Calculated properties

Within r2SCAN+rVV10, the reaction Mg (adatom) + Al (top layer) → Mg (top layer) + Al (adatom) (incorporation of an adatom) on clean AlAs(110) (1.36 nm² cell) is found to have an average distance from the Mg adatom to its bonded host neighbors of 2.76 Å and a d_avg(Mg–host) for the bonds of top-layer Mg of 2.57 Å.